Computed values

Crystal & Space group & Case & Theory & Remark & Work function [eV] \\
\hline
monoclinic Au$_{3}$CuSn$_{4}$ & C2/m & (100) surface plane, 16.2-Å-thick slab & PW91 & - & 4.18 \\
monoclinic Pd$_{7}$Ga$_{3}$ & C2/m & (010) surface plane, 4.1-Å-thick slab & DFT-PBE & - & 4.71 \\
tetragonal BaAl$_{4}$ & I4/mmm & (100) surface plane, 6.9-Å-thick slab & DFT-PBE & - & 3.63 \\
monoclinic Hf$_{2}$ZrTiN$_{4}$ & C2/m & (010) surface plane, 4.7-Å-thick slab & DFT-r2SCAN & - & 3.32 \\
RuPt & P-6m2 & (11-20) surface, 6.8 Å film & DFT-PBEsol & - & 5.11 \\
orthorhombic NbWO$_{4}$ & Cmmm & (010) surface plane, 7.0-Å-thick slab & DFT-PBEsol & - & 5.23 \\
tetragonal BaCu$_{2}$PAs & I4mm & (100) surface plane, 6.1-Å-thick slab & DFT-PBEsol & - & 3.86 \\
monoclinic Nb$_{2}$Cr$_{2}$CN & P2$_{1}$/m & (010) surface plane, 4.6-Å-thick slab & DFT-PBEsol & doubtful & 4.06 \\